| formula | symmetry | system | theory | remark | result |
|---|---|---|---|---|---|
| Se3Zr | - | two-dimensional (2D) nanosheet, +2.4% biaxial strain in its plane | DFT (PBEsol) | - | energy relative to the unstrained cell 9.716 meV/atom; mean in-plane stress, positive in tension 2.521 N/m |
| N2O | Pnma, No. 62 | +1.12% shear strain between [001] and [100] | rev-vdW-DF2 | doubtful | hole mass (harmonic mean over directions) 7.445 m_e |
| BiF6V | R-3, No. 148 | - | AM05 | - | net magnetic moment 0.2 μB per atom |
| Al3As4Ga3Sb2 | P3m1, No. 156 | - | DFT (r2SCAN) | - | formation energy -0.4 eV per atom |
| Ag2Au | P-3m1, No. 164 | - | DFT (PBEsol) | - | bulk modulus 137 GPa |
| ClCsF6 | R-3, No. 148 | - | PBEsol+D3 | doubtful | hole mass (harmonic mean over directions) 4.211 m_e |
| Cd4MnSe4Te | I-4, No. 82 | - | hybrid DFT (HSE06) | - | formation energy -0.8 eV per atom |
| Al2NiS4 | C2/m, No. 12 | - | AM05 | - | volume 16 Å³ per atom |
| MgIn2GeN4 | I-42m | - | DFT (PBEsol) | without LO-TO splitting | highest zone-center phonon frequency 677 cm⁻¹ |
| FH11Y4 | Cm, No. 8 | - | r²SCAN+D3(BJ) | - | calculated band gap 0.5 eV |
| CdK2SiTe4 | I-42m, No. 121 | +1% biaxial strain in the (110) plane | DFT (PBEsol) | - | volume 32 Å³ per atom |
| Br6KRe | R-3, No. 148 | -2% biaxial strain in the (0001) plane | DFT (r2SCAN) | - | strain normal to the (0001) plane 1.564 % |
| MgTi2C | R-3m | +1.8% shear strain between [11-20] and [0001] | DFT (r2SCAN) | - | mean distance to the nearest neighbour 2.355 Å; shortest distance from Mg to its first shell of neighbours 3.091 Å; longest distance from Mg to its first shell of neighbours 3.175 Å |
| BIn4P4Sb | Imm2, No. 44 | - | MACE-MPA-0 (machine-learned potential) | - | volume 25 Å³ per atom |
| Ti2Rh4Ni2B | I4/mmm | +1% uniaxial strain along [110] | DFT (PBEsol) | - | density of states within about 0.2 eV of the Fermi level 0.649 states/eV per atom; energy relative to the unstrained cell 0.971 meV/atom; uniaxial stress, positive in tension 2.438 GPa |
| ScSCl | R3m | - | r²SCAN+D3(BJ) | - | bulk modulus 22 GPa |
| I3Sc | P63/m, No. 176 | started as P63/m | r²SCAN+D3(BJ)+SOC | - | volume 42 Å³ per atom |
| CoIr2Zr4 | R-3m, No. 166 | +2% biaxial strain in the (0001) plane | TM | - | density of states within about 0.2 eV of the Fermi level 0.611 states/eV per atom; spin polarisation near the Fermi level 25.52 %; largest spin moment on one atom 1.249 μB |
| MnSe4Sn | P2/m, No. 10 | spins 90° spiral | hybrid DFT (HSE06) | doubtful | energy relative to the parallel start 61.63 meV per Mn atom |
| Ca2PbO3 | P-3m1 | - | SevenNet-0+D3(BJ) (machine-learned potential) | - | formation energy -2.4 eV per atom |
| CuF6Ta | P42/mcm, No. 132 | - | DFT (PBEsol) | - | volume 13 Å³ per atom |
| Al2FeLa3O9 | Cmmm, No. 65 | +0.8% uniaxial strain along [010] | DFT (PBEsol) | - | net magnetic moment 0.1 μB per atom |
| C6H5NO3 | P21/m, No. 11 | at 1 GPa | CAM-B3LYP | - | calculated band gap 6.7 eV |
| ordered AsSbSe1.5Te1.5 | P2/m, No. 10 | - | r²SCAN50 | - | calculated band gap 1.8 eV |